formula; space group; method; result
sodium bismuth sulfide; R-3m; rev-vdW-DF2; heat of formation -0.87 eV atom⁻¹
Li4EuPt; Pmma; PBE+U; average volume per atom 20.7 A^3/atom